DFT results

Sr2ZnZrS5 (Cmc21), electrons by r2SCAN+SOC → thermoelectric power (TEP) at 600 K with doping of 1e+18 per cubic centimetre -588 μV/K, thermoelectric power (TEP) at 600 K with doping of 1e+19 per cubic centimetre -390 μV/K, thermoelectric power (TEP) at 600 K with doping of 1e+20 per cubic centimetre -196 μV/K, thermoelectric power (TEP) at 600 K with doping of 1e+21 per cubic centimetre -42 μV/K